First-principles data

We ran HSE12 on the (001) surface of ZrPtGa2 (Pnma) (19.7 Å film) and found that its theoretical band gap is 0.00 eV.